Crystal & Space group & Case & Method & Remark & Result \\
\hline
monoclinic zirconium oxide & - & chlorine at the oxygen position adjacent to lanthanum at the zirconium position, charge +1, spin 1/2, on the O site with 3 Zr at a mean 2.09 Å, about C1 symmetry, nucleus: Zr with 6 O at 2.04 to 2.23 Å and 1 Cl at 2.60 Å, 4.94 Å from the atom with the most spin & HSE06 & this charge is never the stable one; the isotropic part lacks core polarization & axial ⁹¹Zr hyperfine coupling b (A∥ = a + 2b) -3.44 MHz \\
cubic carborundum (SiC) & F-43m & substitutional O on the C site at the C-core 90° Shockley partial, Burgers vector 1/6⟨112⟩, line along ⟨110⟩, glide plane (111), core structure: glide set, with the double-period reconstruction, one defect per 12.3 Å of line & r2SCAN & this method missed its lab check in Si & binding energy to the dislocation (positive if they attract, Fermi level 0.52 eV above the valence band) 1.51 eV; binding energy to the dislocation (positive if they attract, Fermi level 1.72 eV above the valence band) 3.59 eV \\
bare Ir(111) surface & - & band of the bend of OH bonded to two Ir (2 modes per cell) at the reacting site after the step H2O → OH* + H* (H2O dissociates at a bond to H), simulation cell of 1.0 nm² & PBEsol & not checked against measurements; the product may have lower forms & infrared intensity (per cell, field normal to the surface) 52 km/mol \\
hydroxylated bixbyite In2O3(111) with 3.4 bridging OH nm⁻² & - & reaction O-InMe2* + N2O → O-InMe(OMe)* + N2 (oxidant's insertion; following O-H* + InMe3 → O-InMe2* + CH4; the grafted In is bonded to one O and one OH of the surface), simulation cell of area 1.78 nm² & transition-state theory on HSE06-D3(BJ)//r2SCAN+rVV10 & not checked against measurements & log10 of the rate of crossing the barrier in s⁻¹ (from the gas at 1 Torr, per free site, 100 °C) -24.4; log10 of the rate of crossing the barrier in s⁻¹ (from the gas at 1 Torr, per free site, 200 °C) -18.5; log10 of the rate of crossing the barrier in s⁻¹ (from the gas at 1 Torr, per free site, 300 °C) -14.7; log10 of the rate of crossing the barrier in s⁻¹ (from the gas at 1 Torr, per free site, 400 °C) -12.0; log10 of the rate constant of crossing the barrier in s⁻¹ (from the adsorbed state, 100 °C) -18.5; log10 of the rate constant of crossing the barrier in s⁻¹ (from the adsorbed state, 200 °C) -11.8 \\
substitutional Zr on the W site in amorphous Ni55W45 & - & mean across local environments, one per site & r2SCAN & a learned potential made the glass & Bader charge of Zr 1.47 e; Bader volume of Zr 12.9 Å³; magnetic moment of Zr 0 μB; distance from Zr to its nearest atom 2.53 Å \\
Ru(0001), with a quarter layer of O in hcp hollows (2×2) & - & band of the bend of CH bonded to two C and Ru (the 5th highest in wavenumber of 5 such; one mode per cell) at the reacting site after the step RuCp2 → C10H9Ru* + H* (RuCp2 dissociates at a C-H bond of a ring), 1.0 nm² cell & rev-vdW-DF2 & such values missed their lab check in r2SCAN+rVV10; the product may have lower forms & harmonic wavenumber 784 cm-1 \\
unsupported w-ZnO(0001) film (P6_3mc, 7 cation layers) & - & adsorption of OH⁻ at the positive polar face and H⁺ at the opposite face, each at an areal density of 2 per 36 Å², 2×2 cell & r2SCAN+rVV10 & not checked against measurements; sensitive to the arrangement of H; the k-mesh can miss a band edge & ionisation energy (polarization's positive face) 4.25 eV; ionisation energy (polarization's negative face) 4.67 eV; electron affinity (polarization's positive face) 3.02 eV; electron affinity (polarization's negative face) 3.44 eV; calculated band gap (counting any surface states) 1.2 eV \\
1L-WS2 & - & one impact of a neutral 25 eV Ar atom, at normal incidence onto a 0 K slab, trajectory passing 1.08 Å from S at the top and 1.12 Å from W 1.6 Å lower, depths measured from the host's highest atom, positive downward, negative above & r2SCAN molecular dynamics & one trajectory, not a mean & kinetic energy of the slab (at 681.5 fs) 8.60 eV \\
N on Ge's site near the interface of pseudomorphic Si0.5Ge0.5 on Si(001) & - & d_int = 3.1 Å (in Si0.5Ge0.5, from interface #1) & TASK & one site in one model; the same calculation in HSE06 missed its lab check & transition level above valence band of Si0.5Ge0.5 (0/-1) 0.26 eV \\
amorphous InGaZnO4 (cooled at 3 K/ps) & - & Ga atom (bonded to 5 O; to 4 O without the defect; 3.17 Å from the defect) at an O vacancy (charge +2; the missing O was bonded to 1 Ga and 2 Zn; nearest metals Zn at 2.1 Å, Ga at 2.1 Å, Zn at 2.9 Å, In at 2.9 Å and Ga at 3.1 Å) & r2SCAN & not checked against measurements; a learned potential made the glass; includes a lasting rearrangement of the glass; without the cell's charged background, about 0.2 eV higher per unit of positive charge; with the core hole its sign may differ & initial-state Ga 1s binding-energy shift (relative to its element's mean in the defect-free film) -0.30 eV; initial-state Ga 1s binding-energy shift (relative to the same atom without the defect) -0.35 eV \\
shorted FeCAP made of (001)-oriented Pca21 Hf0.5Zr0.5O2 and (111)-oriented, nitrogen-terminated TiN electrodes & - & 8 cation planes thick, ordered alloy, rock-salt TiN strained to fit the film, abrupt single-domain model, polarization counted from cubic fluorite, with 1/2 H added for each outermost cation at its top interface & PBEsol with a finer k-mesh on r2SCAN+rVV10 geometries & not checked against measurements; an electrode reconstructed & energy difference between the polarities (polarized up minus down) 0.37 J/m² \\
dissociation of adsorbed Si2H6 into adsorbed SiH3SiH2 and H on the Si/Ti-terminated Ti5Si3(0001) surface & - & - & rev-vdW-DF2 & this method missed its lab check; the program warned about an electronic state; the barrier may be too low, as DFT didn't follow the whole path; it probably has a faster way to split & activation barrier from the adsorbed reactant 0.27 eV; energy of the transition state relative to the gas-phase reactant -2.26 eV \\
lithium- and niobium-codoped wurtzite GaN, with 4.17% and 4.17% of cation sites occupied, respectively & - & zero pressure, single Ga44Li2Nb2N48 SQS realization, lowest switching path found with all atoms free to move independently, 48 f.u. & HSE06 on r2SCAN+rVV10 geometries & not checked against measurements & switching barrier 102.5 meV per formula unit \\
H2O2(ads) → OOH(ads) + H(ads) on the Pt(111) surface & - & - & harmonic transition-state theory on r2SCAN+rVV10//rev-vdW-DF2 & the same calculation in rev-vdW-DF2 missed its lab check on barriers & log10 of the forward rate constant in s⁻¹ (200 °C) 7.7; log10 of the forward rate constant in s⁻¹ (300 °C) 8.4; log10 of the forward rate constant in s⁻¹ (400 °C) 8.9; log10 of the backward rate constant in s⁻¹ (300 °C, per site at unit coverages) 8.3; log10 of the reaction probability per collision from the gas (300 °C) -1.6 \\
amorphous In-Zn oxide (In:Zn = 2:1) & - & O atom (bonded to 2 In and 2 Zn; 2.93 Å from the defect) at an O vacancy holding two H (charge +2; as one H on metal and a hydroxyl; the missing O was bonded to 4 In; nearest metals In at 2.1 Å, In at 2.3 Å, In at 2.3 Å, In at 2.7 Å and Zn at 3.7 Å) & r2SCAN & not checked against measurements; a learned potential made the glass; without the cell's charged background, about 0.2 eV higher per unit of positive charge; with the core hole its sign may differ & initial-state O 1s binding-energy shift (relative to its element's mean in the defect-free film) -0.01 eV; initial-state O 1s binding-energy shift (relative to the same atom without the defect) 0.21 eV \\
O at an interstitial site in amorphous In-Ga-Zn oxide (In:Ga:Zn = 2:1:3 at. ratio) & - & at a site where it rests at charge 0 as a peroxide ion, with O bonded to Zn at 1.98 Å, Zn at 2.06 Å, Zn at 2.07 Å, and O bonded to Zn at 1.92 Å, In at 2.20 Å & HSE06 (relaxed in HSE06) & a learned potential made the glass; not checked against measurements, and a related check on crystals missed; one site in one model & transition level below conduction band (0/-1) 0.46 eV; transition level below conduction band (-1/-2) 1.21 eV; transition level above valence band (0/-2) 1.46 eV; transition level above valence band (0/-1) 1.83 eV; transition level above valence band (-1/-2) 1.09 eV \\
beta-Ga2O3 & C2/m & vanadium (V, which isn't a vacancy) on Ga's site, on the Ga site with 6 O neighbours at a mean 2.00 Å, net spin 1 μB at charge +1 and 2 μB at charge 0 & HISS & such values missed their lab check & relaxation energy (charge +1, from the geometry of charge 0) 1.10 eV; Huang Rhys factor (charge +1, from the geometry of charge 0) 18; effective phonon energy (charge +1, along the +1/0 configuration coordinate) 58 meV; relaxation energy (charge 0, from the geometry of charge +1) 1.13 eV; Huang Rhys factor (charge 0, from the geometry of charge +1) 19; effective phonon energy (charge 0, along the +1/0 configuration coordinate) 56 meV \\
pristine Au(111) & - & ordered monolayer of the alcohol C12H26O (R-OH → RO* + ½ H2, R = dodecyl) & optB88-vdW on rev-vdW-DF2 geometries & this kind of calculation missed its lab check; without the herringbone reconstruction & packing density with the lowest energy per molecule (out of 3.92, 4.58 and 5.49) 4.58 molecules/nm² \\
bare hexagonal La2O3(0001) & - & F atom (in F5Mo; bonded to Mo; one of 2 alike) of reacted MoF6 (split into F5MoO (with O from the slab, on La) and F (on La)), coverage 0.83 per nm² & r2SCAN ΔSCF on r2SCAN+rVV10 geometries & not checked against measurements; other products may be lower & initial-state part of the F 1s shift (relative to F bonded to Mo in gaseous MoF6) -0.86 eV \\
rutile titanium(IV) oxide & P4_2/mnm & mercury at the titanium position, charge -1, spin 1/2, about Ci symmetry, nucleus: Hg with 6 O at 2.11 to 2.31 Å, part of the defect and with the most spin & r2SCAN on HSE06 geometries & this charge is never the stable one & net spin on the atom (in its Voronoi cell) 0.234 electrons \\
a shorted capacitor of polar (Pca21) HfO2 (001) between N-ended ZrN(111) electrodes & - & 8 cation planes thick, rock-salt ZrN strained to fit the film, abrupt single-domain model, polarization counted from cubic fluorite & TASK on r2SCAN+rVV10 geometries & the same calculation in HSE06 missed its lab check; the electrode is strained by up to 6.9%; an electrode reconstructed & hole barrier (interface that the polarization points toward) 1.33 eV \\
a-InZnO (In:Zn = 1:5) & - & Zn atom (bonded to 4 O at 1.94 to 2.05 Å) (the lower in coupling of 2 such), pristine, quenched model 3 & HSE06 on r2SCAN geometries & such values missed their lab check; a learned potential made the glass & quadrupole coupling C_Q of ⁶⁷Zn -16.6 MHz \\
gas-phase dissociative ionization e⁻ + Mo(acac) → Mo + acac⁺ (rearranged) + 2 e⁻ & - & acac: acetylacetonato & CCSD(T)//ωB97X-D3(BJ) & not checked against measurements; a ground state's spin is unsure & thermochemical threshold energy at 0 K 11.51 eV \\
SiH3CH3* scission to SiH2CH3* + H* over Ni-terminated δ-phase Ni2Si (100) (lattice axes b < a < c) carrying 5.7 preadsorbed CO per nm² & - & A = 1.05 nm² & optB88-vdW//rev-vdW-DF2 & the same calculation in rev-vdW-DF2 missed its lab check on clean surfaces' barriers; the layer rearranges into a higher form than its reference, and a lower one may exist; no saddle was found on the path; the top lies below the separated reactants or products & energy of the proposed path's top above the adsorbed reactant 0.06 eV; energy of the proposed path's top above the separately adsorbed products 0.00 eV; energy of the proposed path's top relative to the gas-phase reactant -1.28 eV; energy of the proposed path's top less that on the clean surface, both relative to the gas 0.18 eV \\